Simulation summary

With r2SCAN+rVV10, we obtain for AgIn5Te8 (P-42m, tetragonal) (600 K) a 50% thermal conductivity accumulation frequency of 23 1/cm and a 90% thermal conductivity accumulation frequency of 51 1/cm.

Calculations on BaCd2Ge2 (I4/mmm) with DFT-r2SCAN yield a Ba-projected mean phonon frequency of 79 1/cm, a Cd-projected mean phonon frequency of 88 1/cm and a Ge-projected mean phonon frequency of 133 1/cm.

Calculations on CrTiSbO6 (P4_2nm, tetragonal) (600 K) with r2SCAN+U yield a 50% thermal conductivity accumulation frequency of 89 1/cm and a 90% thermal conductivity accumulation frequency of 273 1/cm.

Calculations on conduction electrons in AgInW2O8 (silver indium tungstate) (P2/c, monoclinic) with r2SCAN + spin-orbit coupling yield a S (900 K, doping 1e+18 cm⁻³) of -817 uV/K, a S (900 K, doping 1e+19 cm⁻³) of -618 uV/K, a S (900 K, doping 1e+20 cm⁻³) of -420 uV/K and a S (900 K, doping 1e+21 cm⁻³) of -220 uV/K.

Calculations on NaFeAs (sodium iron arsenide) (P4/nmm, tetragonal) (300 K) with DFT-r2SCAN yield a 50% thermal conductivity accumulation frequency of 60 1/cm and a 90% thermal conductivity accumulation frequency of 168 1/cm.

With r2SCAN + spin-orbit coupling, we obtain for holes in Nb2O5 (P21/m) a S (900 K, doping 1e+18 cm⁻³) of 850 uV/K, a S (900 K, doping 1e+19 cm⁻³) of 651 uV/K, a S (900 K, doping 1e+20 cm⁻³) of 454 uV/K and a S (900 K, doping 1e+21 cm⁻³) of 260 uV/K.

Calculations on AgB2O4 (I-42d, tetragonal) with DFT-r2SCAN yield an upper limit of the phonon spectrum of 1141 1/cm, a centroid of the phonon DOS of 590 1/cm, a Debye characteristic temperature from the first moment of the phonon spectrum of 1132 K, a width of the largest phonon bandgap of 0 1/cm, a zero-point vibrational energy of 109.8 meV per atom and a constant-volume specific heat (Cv, 298 K) of 0.496 J/g·K.

Calculations on Sr3Ga3Ge2TaO14 (P321, trigonal) with DFT-r2SCAN yield an rms displacement of Ta along c at 298 K of 0.062 Å, a u_rms,⊥c(Ta, 298 K) of 0.073 Å, an rms displacement of O along c at 298 K of 0.089 Å and a u_rms,⊥c(O, 298 K) of 0.102 Å.

Calculations on LiPdIn2 (Fm-3m) with DFT-r2SCAN yield an upper limit of the phonon spectrum of 331 1/cm, a centroid of the phonon DOS of 154 1/cm, a Debye characteristic temperature from the first moment of the phonon spectrum of 295 K, a width of the largest phonon bandgap of 159 1/cm, a zero-point vibrational energy of 28.6 meV per atom and a constant-volume specific heat (Cv, 298 K) of 0.273 J/g·K.

Calculations on WSeS (tungsten sulfoselenide) (P-3m1, trigonal) with r2SCAN + spin-orbit coupling (remark: The undoped crystal's own electrons and holes change the coefficient by 10 μV/K or more up to 10¹⁸ per cm³ at 600 K and up to 10¹⁹ at 900 K, and the second set's often at heavier doping and lower temperature too. Those values hang on the gap, and on giving electrons and holes the same relaxation time. r2SCAN usually makes a gap too narrow. HSE06 gives these bands a gap of 0.96 eV) yield an a-axis Seebeck coefficient α_a (undoped, T = 600 K) of -179 uV/K and an a-axis Seebeck coefficient α_a (undoped, T = 900 K) of -146 uV/K.

With DFT-r2SCAN, we obtain for TiRuIrAl (F-43m) a longitudinal piezoelectric e constant maximised over direction of 0.54 C/m², a maximum d_33 over all directions of 1.9 pC/N, a maximum shear piezoelectric coefficient d of 3.2 pC/N, a hydrostatic d coefficient magnitude of 0.0 pC/N, a longitudinal piezoelectric g constant maximised over direction of 4.3 mV m/N and a max. thickness-mode k² of 0.2 %.

Calculations on GaCrS3 (Pnma, orthorhombic) with DFT-r2SCAN yield a one-dimensional rms displacement of Ga atoms at 0 K of 0.044 Å, a one-dimensional rms displacement of Cr atoms at 0 K of 0.042 Å and a one-dimensional rms displacement of S atoms at 0 K of 0.050 Å.